According to r²SCAN+SOC, potassium octahydridotriborate (KB₃H₈) in #63 has a valence spin splitting of 0.00 meV, a valence spin splitting coefficient α of 0.00 eV Å, a conduction spin splitting of 0.00 meV and a conduction spin splitting coefficient α of 0.00 eV Å.

At the r²SCAN+SOC level, C₄H₅CdN₂O₄P in #14 shows a valence spin splitting of 0.00 meV, a valence spin splitting coefficient α of 0.00 eV Å, a conduction spin splitting of 0.00 meV and a conduction spin splitting coefficient α of 0.00 eV Å.

At the r²SCAN+SOC level, C₁₀H₉ClO₂ in #2 shows a valence spin splitting of 0.00 meV, a valence spin splitting coefficient α of 0.00 eV Å, a conduction spin splitting of 0.00 meV and a conduction spin splitting coefficient α of 0.00 eV Å.

According to r²SCAN+SOC, Ba₄VN₄ in #2 has a valence spin splitting of 0.00 meV, a valence spin splitting coefficient α of 0.00 eV Å, a conduction spin splitting of 0.00 meV and a conduction spin splitting coefficient α of 0.00 eV Å.

According to r²SCAN+SOC, C₁₉H₁₇ClO₂ in #2 has a valence spin splitting of 0.00 meV, a valence spin splitting coefficient α of 0.00 eV Å, a conduction spin splitting of 0.00 meV and a conduction spin splitting coefficient α of 0.00 eV Å.

According to r²SCAN+SOC, SrCaAs₂O₇ in #2 has a valence spin splitting of 0.00 meV, a valence spin splitting coefficient α of 0.00 eV Å, a conduction spin splitting of 0.00 meV and a conduction spin splitting coefficient α of 0.00 eV Å.

According to r²SCAN+SOC, K2Pd(CN)4 in P21/c has a valence spin splitting of 0.00 meV, a valence spin splitting coefficient α of 0.00 eV Å, a conduction spin splitting of 0.00 meV and a conduction spin splitting coefficient α of 0.00 eV Å.

According to r²SCAN+SOC, C₁₄H₁₂N₂NiO₄ in #14 has a valence spin splitting of 0.00 meV, a valence spin splitting coefficient α of 0.00 eV Å, a conduction spin splitting of 0.00 meV and a conduction spin splitting coefficient α of 0.00 eV Å.

According to r²SCAN+SOC, Na₄Ag₂AsP in #38 has a valence spin splitting of 0.00 meV, a conduction spin splitting of 0.00 meV and a conduction spin splitting coefficient α of 0.08 eV Å.

At the r²SCAN+SOC level, LiIn3Cl6 in Fm-3m shows a valence spin splitting of 0.00 meV, a valence spin splitting coefficient α of 0.00 eV Å, a conduction spin splitting of 0.00 meV and a conduction spin splitting coefficient α of 0.00 eV Å.

At the r²SCAN+SOC level, Tl2PdI4 in P4/mmm shows a valence spin splitting of 0.00 meV, a valence spin splitting coefficient α of 0.00 eV Å, a conduction spin splitting of 0.00 meV and a conduction spin splitting coefficient α of 0.00 eV Å.

According to r²SCAN+SOC, iodine trioxide (IO₃) in #2 has a valence spin splitting of 0.00 meV, a valence spin splitting coefficient α of 0.00 eV Å, a conduction spin splitting of 0.00 meV and a conduction spin splitting coefficient α of 0.00 eV Å.

At the r²SCAN+SOC level, barium titanium trisulfide (BaTiS₃) in #9 shows a valence spin splitting of 0.00 meV and a conduction spin splitting of 0.00 meV.

According to r²SCAN+SOC, Na₂SrThO₄ in #10 has a valence spin splitting of 0.00 meV, a valence spin splitting coefficient α of 0.00 eV Å, a conduction spin splitting of 0.00 meV and a conduction spin splitting coefficient α of 0.00 eV Å.

At the r²SCAN+SOC level, CsSnAs in #12 shows a valence spin splitting of 0.00 meV, a valence spin splitting coefficient α of 0.00 eV Å, a conduction spin splitting of 0.00 meV and a conduction spin splitting coefficient α of 0.00 eV Å.

According to r²SCAN+SOC, Ag₃HfF₇ in #8 has a valence spin splitting of 43 meV and a conduction spin splitting of 0.00 meV.

At the r²SCAN+SOC level, Tl₅I₂Br₃ in #12 shows a valence spin splitting of 0.00 meV, a valence spin splitting coefficient α of 0.00 eV Å, a conduction spin splitting of 0.00 meV and a conduction spin splitting coefficient α of 0.00 eV Å.

At the r²SCAN+SOC level, Na₂WO₂F₄ in #60 shows a valence spin splitting of 0.00 meV, a valence spin splitting coefficient α of 0.00 eV Å, a conduction spin splitting of 0.00 meV and a conduction spin splitting coefficient α of 0.00 eV Å.

According to r²SCAN+SOC, calcium magnesium silicide (CaMgSi) in #216 has a valence spin splitting of 1 meV and a conduction spin splitting of 0.00 meV.

At the r²SCAN+SOC level, Cs3K3HgF8 in R-3m shows a valence spin splitting of 0.00 meV, a valence spin splitting coefficient α of 0.00 eV Å, a conduction spin splitting of 0.00 meV and a conduction spin splitting coefficient α of 0.00 eV Å.

At the r²SCAN+SOC level, Na3Th2NpN6 in C2/m shows a valence spin splitting of 0.00 meV, a valence spin splitting coefficient α of 0.00 eV Å, a conduction spin splitting of 0.00 meV and a conduction spin splitting coefficient α of 0.00 eV Å.

According to r²SCAN+SOC, RaAl(BO₃)F₂ in #190 has a valence spin splitting of 9 meV and a conduction spin splitting of 0.00 meV.

According to r²SCAN+SOC, IrPS in #29 has a valence spin splitting of 120 meV, a conduction spin splitting of 8 meV and a conduction spin splitting coefficient α of 0.18 eV Å.

At the r²SCAN+SOC level, Ba₂PN₃ in #64 shows a valence spin splitting of 0.00 meV, a valence spin splitting coefficient α of 0.00 eV Å, a conduction spin splitting of 0.00 meV and a conduction spin splitting coefficient α of 0.00 eV Å.